According to r²SCAN+rVV10, a Si atom (bonded to 2 Cl, and to 4 W of the surface) of intact adsorbed SiH2Cl2 on adsorbate-free W(110) (surface coverage 0.88 nm⁻²) (remark: at best metastable, as a reacted form is lower) has a shortest bond length Si-Cl of 2.06 Å, a longest bond length Si-Cl of 2.24 Å, a shortest bond length Si-W (to the surface) of 2.50 Å, a longest bond length Si-W (to the surface) of 3.06 Å and a height above the adsorbate-free surface's top heavy atom of 2.0 Å.
At the r2SCAN level, Si substituting for B neighboring a N vacancy defect in h-boron nitride (at the measured lattice, charge +2, atom: N with 2 B at 1.43 to 1.46 Å and 1 Si at 1.70 Å, 1.7 Å from the defect) (remark: the vacancy's electrons may be shared out unevenly) shows a Bader charge of N (ground state) of -2.23 e and a change in the Bader charge of N (from the perfect crystal) of -0.01 e.